crystal; symmetry; functional; result
ordered In₀.₅Ga₀.₅Se; R3m; GW (G0W0 from PBEsol); calculated lowest direct bandgap 1.052 eV
ordered ZnS₀.₈₇₅Se₀.₁₂₅; P3m1; LDA; E_form -0.88 eV per atom